Simulation summary

Compound, Symmetry, Functional, Remark, Formation energy [eV/atom]
monoclinic ordered Ga0.25In0.75As0.5Sb0.5, Pm, rSCAN, doubtful: it includes the strain energy of another functional's geometry, -0.26